gaseous BH2(NHtBu), name: (tert-butylamino)borane by binary-encounter-Bethe (BEB) theory on Hartree-Fock orbitals with an ωB97M-V threshold (remark: this method missed its lab check) => peak total electron-impact ionization cross section 15.0 Å²
H interstitial near the interface of pseudomorphic Al₀.₅Ga₀.₅N with GaN(0001), Ga-polar (0001) GaN/Al₀.₅Ga₀.₅N interface 1, 6.3 Å into the Al₀.₅Ga₀.₅N, charge +1 bonded to 1 Ga and 1 N, charge -1 bonded to 2 Al and 1 Ga by HSE06 (remark: one site in one model; a metastable level; the H stays a proton, with its electrons on the stack's own atoms; its depth differs with its charge; this method missed its lab check; includes rebonding) => vertical level above valence band of GaN (charge -1 to 0) 0.87 eV, relaxation energy after the vertical transition (charge -1 to 0) 1.05 eV, mass-weighted displacement ΔQ between the charge states (0/-1) 5.5 amu^½ Å